When an m-HfO₂ (011) slab in vacuum (P21/c, 16 cation layers) (clean surface) is calculated with r2SCAN+rVV10 (remark: not checked against measurements), the surface formation energy (mean of both faces) is 1.98 J/m^2, the excess energy over the monoclinic bulk crystal (space group P21/c) is 288.5 meV per cation and the magnitude of the vacuum potential step across the slab is 0.01 eV.
We ran PBEsol on r2SCAN+rVV10 geometries on a free-standing (100) film of 6 cation layers cut from antipolar orthorhombic (Pbca) Hf0.5Zr0.5O2 (indexed on a 10.0 × 5.2 × 5.1 Å cell, Hf and Zr in alternate planes, at +1.5% biaxial strain, bare) (remark: not checked against measurements) and found that its surface formation energy (mean of both faces, relative to the equally strained crystal) is 1.73 J/m^2, its relative energy (unstrained monoclinic P21/c bulk taken as zero) is 555.6 meV per cation, its relative energy of the identically strained bulk counterpart (unstrained monoclinic P21/c bulk taken as zero) is 62.7 meV per cation and its magnitude of the vacuum potential step across the slab is 0.00 eV.
We ran LDA on r2SCAN+rVV10 geometries on a free-standing (-111) film of 5 cation layers cut from monoclinic (P21/c) ZrO2 (in-plane lattice relaxed, with areas as cut, bare) (remark: not checked against measurements) and found that its surface formation energy (mean of both faces) is 1.21 J/m^2, its excess energy over the monoclinic bulk crystal (space group P21/c) is 333.7 meV per cation and its magnitude of the vacuum potential step across the slab is 0.00 eV.